Calculated properties

compound	case	method	remark	change in E_ads with respect to the pristine surface (positive = less strongly bound) [eV]
Ru(CH2CHCH2)2(cod) adsorbed on Ru(0001) precovered with 10.1 H per nm²	1.59 nm² cell, cod: 1,5-cyclooctadiene	r2SCAN+rVV10//rev-vdW-DF2	the same calculation in rev-vdW-DF2 missed its lab check on clean surfaces; it may split as it lands; the search may have missed a lower arrangement of the layer	0.25
H2O on Mo(321) precovered with 1.2 ethylbenzene molecules per nm²	1.67 nm² cell, PhEt: ethylbenzene	optB88-vdW//rev-vdW-DF2	the same calculation in rev-vdW-DF2 missed its lab check on clean surfaces; the clean surface's cell may differ in width	0.00
ScBr3 adsorbed on the C2H5-precovered (5.2 nm⁻²), Al/Sc-terminated Al3Sc(111) surface	1.16 nm² cell	RPBE//rev-vdW-DF2	the same calculation in rev-vdW-DF2 missed its lab check on clean surfaces; it binds differently on the clean surface	1.67
H2O adsorbed on the MeCp-precovered Rh(111) surface (1.9 MeCp/nm²)	1.57 nm² cell	RPBE//rev-vdW-DF2	the same calculation in rev-vdW-DF2 missed its lab check on clean surfaces; the clean surface's cell may differ in width; it binds differently on the clean surface	-0.03
SiH4 adsorbed on Si-terminated CoSi2(111) precovered with 0.7 iPr-dad per nm²	1.49 nm² cell, iPr-dad: 1,4-diisopropyl-1,4-diazabutadiene	rev-vdW-DF2	this method missed its lab check on clean surfaces; the clean surface's cell may differ in width	-0.06
CH3 on Cp-precovered Ir(211) (1.6 Cp/nm²)	1.82 nm² cell	optB88-vdW//rev-vdW-DF2	the same calculation in rev-vdW-DF2 missed its lab check on clean surfaces; the clean surface's cell may differ in width	0.11
SiHCl3 adsorbed on Ni/Si-terminated NiSi(111) precovered with 1.9 (Cp) per nm²	1.54 nm² cell	r2SCAN+rVV10//rev-vdW-DF2	the same calculation in rev-vdW-DF2 missed its lab check on clean surfaces; the clean surface's cell may differ in width	-0.06